According to r²SCAN0, AcSc7In8F48 [P-1, No. 2] has a formation energy from the elements of -3.65 eV/atom.

According to r²SCAN+rVV10, Nb3SeS3 [Cm, No. 8] has a V/N of 18.3 Å3/atom.